compound; symmetry; system; theory; maximum site-projected spin moment [Bohr magnetons]
FePS3; -; freestanding sheet; vdW-DF2; 3.429
VHfO4; Cmmm; -; r²SCAN; 0.819